First-principles data

Within LAK ΔSCF on r²SCAN geometries, an added C atom (bonded to 3 W at 2.03 to 2.54 Å and 2 Hf at 2.23 to 2.36 Å; 1.5 Å outside the electrode's outer plane) at C on O's site (1.5 Å outside the electrode's outer plane) in a stack of monoclinic HfO₂(010) film with W(110) top and bottom electrodes and 5.6 × 10¹⁴ cm⁻² of extra oxygen (remark: atoms' shifts narrowly missed their lab check; one small model of the interface; the oxide's binding energies are probably too high) is found to have a core-level C 1s binding energy (from the Fermi level, calibrated to one measured line) of 282.18 eV.

Within HSE06 ΔSCF on r²SCAN+rVV10 geometries, a C atom (in C2H5S; bonded to 3 H and C) of reacted EtSH (split into C3H8S (with CH3 from the slab, with no bond to the surface) and H (on O)) on OCH₃-functionalized α-cristobalite SiO₂(101) (4.9 groups/nm²) (coverage 0.61 per nm²) (remark: its lab check passed, but had no case like this; other products may be lower) is found to have a core-level C 1s binding energy (from the vacuum level of the adsorbate-free surface, calibrated to one measured line) of 289.88 eV.

Within PBEsol ΔSCF on r²SCAN+rVV10 geometries, a C atom (bonded to H, O and 2 C) of intact adsorbed iPrOH on clean GaN(101̄0) surface (coverage 1.01 per nm²) (remark: its lab check passed, but had no case like this; at best metastable, as a reacted form is lower) is found to have a core-level C 1s binding energy (from the vacuum level of the adsorbate-free surface, calibrated to one measured line) of 291.73 eV.

A C atom (bonded to 3 H and C) of intact adsorbed Pt(MeCp)Me3 on bare GaAs(110) (coverage 0.74 per nm²) was studied in PBEsol ΔSCF on r²SCAN+rVV10 geometries (remark: its lab check passed, but had no case like this; partly dissociated, with a bond stretched by over 18%), where its core-level C 1s binding energy (from the vacuum level of the adsorbate-free surface, calibrated to one measured line) equals 289.86 eV.

A C atom (bonded to 3 H and Al; C-Al 1.98 Å) of intact adsorbed AlMe3 on NH₂- and NH-covered beta-phase Si₃N₄(101̄0) (4.5 and 4.5 per nm², respectively) (coverage 0.76 per nm²) was studied in r²SCAN ΔSCF on r²SCAN+rVV10 geometries (remark: its lab check passed, but had no case like this), where its core-level C 1s binding energy (from the vacuum level of the adsorbate-free surface, calibrated to one measured line) equals 287.30 eV.

Within PBEsol ΔSCF on r²SCAN+rVV10 geometries, a C atom (in a molecule with no bond to the surface; bonded to 3 C and Pt) of intact adsorbed Pt(MeCp)Me3 on amorphous Al₂O₃ with a surface OH density of 7.2 nm⁻² (coverage 0.90 per nm²) (remark: its lab check passed, but had no case like this; one small patch, and a learned potential made the glass; the surface is metastable, as it has a lower form) is found to have a core-level C 1s binding energy (from the vacuum level of the adsorbate-free surface, calibrated to one measured line) of 289.87 eV.

Within PBEsol ΔSCF on r²SCAN+rVV10 geometries, a C atom (bonded to 2 H, N and C; C-N 1.49 Å, C-C 1.52 Å; one of 2 alike) of intact adsorbed Zr(NEtMe)4 on p(2×2) asymmetric-dimer reconstruction of clean Si(100) (coverage 0.42 per nm²) (remark: its lab check passed, but had no case like this; partly dissociated, with a bond stretched by over 18%) is found to have a core-level C 1s binding energy (from the vacuum level of the adsorbate-free surface, calibrated to one measured line) of 290.79 eV.

A C atom (in C2H5Al; bonded to 2 H and Al, and to 2 Ta of the surface) of reacted AlMe2Cl (split into C2H5Al (on Ta), H (on Ta) and Cl (on Ta)) on bare Ta(110) (coverage 0.81 per nm²) was studied in PBEsol ΔSCF on r²SCAN+rVV10 geometries (remark: its lab check passed, but had no case like this; other products may be lower), where its core-level C 1s binding energy (from the Fermi level, calibrated to one measured line) equals 283.38 eV.

Within HSE06 ΔSCF on r²SCAN+rVV10 geometries, a C atom (in C9H21O3Ti; bonded to H, O and 2 C; one of 3 alike) of reacted Ti(OiPr)4 (split into C9H21O3Ti (on O and Zr) and C3H7O (on Zr)) on bare monoclinic ZrO2(-111) (coverage 0.56 per nm²) (remark: its lab check passed, but had no case like this; other products may be lower) is found to have a core-level C 1s binding energy (from the vacuum level of the adsorbate-free surface, calibrated to one measured line) of 291.64 eV.

Within r²SCAN ΔSCF on r²SCAN+rVV10 geometries, a C atom (in CH3; bonded to 3 H, and to 2 Cu of the surface; one of 2 alike) of reacted InMe3 (split into CH3In (on Cu) and 2 × CH3 (on Cu)) on bare Cu(100) slab (coverage 0.99 per nm²) (remark: its lab check passed, but had no case like this; other products may be lower) is found to have a core-level C 1s binding energy (from the Fermi level, calibrated to one measured line) of 283.47 eV.

A surface C atom (bonded to H and 3 Si; 0.1 Å below the adsorbate-free surface's top heavy atom) beside reacted acetic acid (split into C2H3O2 (on C and Si) and H (on C)) on bare 4H-SiC(112̄0) (coverage 0.93 per nm²) was studied in PBEsol ΔSCF on r²SCAN+rVV10 geometries (remark: other products may be lower), where its core-level C 1s binding energy (from the vacuum level of the adsorbate-free surface, calibrated to one measured line) equals 288.38 eV and its core-level C 1s binding-energy shift (relative to the substrate's own line) equals 0.28 eV.

A C atom (in C2H5; bonded to 3 H and C) of reacted AlEt3 (split into C4H10Al (on Hf and O) and C2H5 (on Hf)) on bare, unpassivated (001) surface of the monoclinic polymorph of HfO₂ (coverage 0.95 per nm²) was studied in PBEsol ΔSCF on r²SCAN+rVV10 geometries (remark: its lab check passed, but had no case like this; the surface is metastable, as it has a lower form; other products may be lower), where its core-level C 1s binding energy (from the vacuum level of the adsorbate-free surface, calibrated to one measured line) equals 289.59 eV.

Within HSE06 ΔSCF on r²SCAN+rVV10 geometries, a C atom (bonded to 3 H and C) of intact adsorbed BuNH2 on hydroxyl-covered anatase TiO₂(001) with a terminal OH density of 4.7 × 10¹⁴ cm⁻² (coverage 0.78 per nm²) (remark: the real surface's full reconstruction is left out; at best metastable, as a reacted form is lower) is found to have a core-level C 1s binding energy (from the vacuum level of the adsorbate-free surface, calibrated to one measured line) of 290.27 eV.

A C atom (in C12H33N4Zr; bonded to 3 H and N; one of 4 alike) of reacted Zr(NEtMe)4 (turned into C12H33N4Zr (with H from the slab, on Ga and O)) on amorphous InGaZnO₄ with a surface OH density of 6.9 nm⁻² (coverage 0.43 per nm²) was studied in HSE06 ΔSCF on r²SCAN+rVV10 geometries (remark: its lab check passed, but had no case like this; one small patch, and a learned potential made the glass; the surface is metastable, as it has a lower form; other products may be lower), where its core-level C 1s binding energy (from the vacuum level of the adsorbate-free surface, calibrated to one measured line) equals 289.96 eV.

A C atom (bonded to 3 H and C; one of 4 alike) of intact adsorbed SiH2(NEt2)2 on clean MgO(100) surface (coverage 0.57 per nm²) was studied in PBEsol ΔSCF on r²SCAN+rVV10 geometries (remark: its lab check passed, but had no case like this), where its core-level C 1s binding energy (from the vacuum level of the adsorbate-free surface, calibrated to one measured line) equals 289.50 eV.

A C atom (bonded to 2 C and N) of intact adsorbed aniline on bare zinc-blende ZnS(110) (coverage 0.82 per nm²) was studied in HSE06 ΔSCF on r²SCAN+rVV10 geometries (remark: its lab check passed, but had no case like this), where its core-level C 1s binding energy (from the vacuum level of the adsorbate-free surface, calibrated to one measured line) equals 291.42 eV.

A C atom (bonded to 3 H and C) of intact adsorbed EtOH on bare Si₀.₅Ge₀.₅(100) slab with surface dimers buckled in a p(2 × 2) pattern (coverage 0.82 per nm²) was studied in HSE06 ΔSCF on r²SCAN+rVV10 geometries (remark: one random arrangement of the alloy), where its core-level C 1s binding energy (from the vacuum level of the adsorbate-free surface, calibrated to one measured line) equals 290.73 eV.

Within r²SCAN ΔSCF on r²SCAN+rVV10 geometries, a C atom (in C12H33HfN4, which has no bond to the surface; bonded to 3 H and N; C-N 1.45 Å; one of 3 alike) of reacted Hf(NEtMe)4 (turned into C12H33HfN4 (with H from the slab, with no bond to the surface)) on Ru(0001) surface with a monolayer of hydrogen adsorbed at fcc hollow sites (coverage 0.63 per nm²) (remark: its lab check passed, but had no case like this; other products may be lower; the hole is probably overscreened in this small cell; a charge-transfer final state, so the main line may lie higher) is found to have a core-level C 1s binding energy (from the Fermi level, calibrated to one measured line) of 287.15 eV.

A C atom (in C2H5Al; bonded to 2 H, C and Al) of reacted AlEt3 (split into C2H5Al (on Pt) and 2 × C2H5 (on Pt)) on bare Pt(111) slab (coverage 0.94 per nm²) was studied in PBEsol ΔSCF on r²SCAN+rVV10 geometries (remark: its lab check passed, but had no case like this; other products may be lower), where its core-level C 1s binding energy (from the Fermi level, calibrated to one measured line) equals 283.45 eV.

Within r²SCAN ΔSCF on r²SCAN+rVV10 geometries, a C atom (bonded to 3 H and N; C-N 1.45 Å) of intact adsorbed Mo(NMe2)4 on bare Mo(110) (coverage 0.89 per nm²) (remark: its lab check passed, but had no case like this; partly dissociated, with a bond stretched by over 18%; the hole is probably overscreened in this small cell; a charge-transfer final state, so the main line may lie higher) is found to have a core-level C 1s binding energy (from the Fermi level, calibrated to one measured line) of 286.44 eV.

A C atom (bonded to H, C and Co, and to Ir of the surface) of intact adsorbed dicobalt hexacarbonyl tert-butylacetylene on bare Ir(111) slab (coverage 0.63 per nm²) was studied in PBEsol ΔSCF on r²SCAN+rVV10 geometries (remark: its lab check passed, but had no case like this; partly dissociated, with a bond stretched by over 18%; at best metastable, as a reacted form is lower), where its core-level C 1s binding energy (from the Fermi level, calibrated to one measured line) equals 283.65 eV.

A C atom (in CH3; bonded to 3 H, and to Al of the surface) of the adsorbed product of the step AlMe2(OiPr) → AlMe(OiPr)* + Me* on bare Al(111) slab (coverage 0.91 per nm²) was studied in RPBE ΔSCF on r²SCAN+rVV10 geometries (remark: its lab check passed, but had no case like this; the product may have lower forms), where its core-level C 1s binding energy (from the Fermi level, calibrated to one measured line) equals 283.22 eV.

Within r²SCAN ΔSCF on r²SCAN+rVV10 geometries, a C atom (bonded to H and 2 C; one of 4 alike) of intact adsorbed HfCp(NMe2)3 on hydroxylated (0001) surface of wurtzite ZnO with 5.6 bridging OH groups per nm² (coverage 0.92 per nm²) (remark: its lab check passed, but had no case like this; the slab has an unscreened polarization field; partly dissociated, with a bond stretched by over 18%; the slab's own field lowers the top's lines by roughly 0.2 eV against the substrate's; a bond of the surface opens) is found to have a core-level C 1s binding energy (from the vacuum level of the adsorbate-free surface, calibrated to one measured line) of 286.24 eV.

A C atom (in C2H5; bonded to 3 H and C; one of 2 alike) of the adsorbed product of the step ZnEt* → Zn* + Et* (earlier: ZnEt2 dissociates at its bond to Et) on bare Rh(111) (coverage 1.01 per nm²) was studied in PBEsol ΔSCF on r²SCAN+rVV10 geometries (remark: its lab check passed, but had no case like this; the product may have lower forms), where its core-level C 1s binding energy (from the Fermi level, calibrated to one measured line) equals 283.81 eV.

A C atom (in C2H6Al; bonded to 3 H and Al; one of 2 alike) of the adsorbed product of the step AlMe3 → AlMe2* + Me* on p(2×2) asymmetric-dimer reconstruction of clean Ge(100) (coverage 0.78 per nm²) was studied in r²SCAN ΔSCF on r²SCAN+rVV10 geometries (remark: its lab check passed, but had no case like this; the product may have lower forms), where its core-level C 1s binding energy (from the vacuum level of the adsorbate-free surface, calibrated to one measured line) equals 287.75 eV.

A C atom (bonded to O and Mo; C-O 1.21 Å, C-Mo 1.95 Å; one of 2 alike) of intact adsorbed Mo(CO)6 on clean AlN(101̄0) surface (coverage 1.08 per nm²) was studied in r²SCAN ΔSCF on r²SCAN+rVV10 geometries (remark: its lab check passed, but had no case like this; a bond of the surface opens), where its core-level C 1s binding energy (from the vacuum level of the adsorbate-free surface, calibrated to one measured line) equals 290.68 eV.

Within r²SCAN ΔSCF on r²SCAN+rVV10 geometries, a C atom (in C4H12NSi; bonded to 2 H, N and C; one of 2 alike) of the adsorbed product of the step SiH2(NEt2)2 → SiH2(NEt2)* + NEt2* on clean TiN(100) surface (coverage 0.86 per nm²) (remark: its lab check passed, but had no case like this; the program warned about the relaxation's electronic state; the product may have lower forms; the hole is probably overscreened in this small cell) is found to have a core-level C 1s binding energy (from the Fermi level, calibrated to one measured line) of 287.12 eV.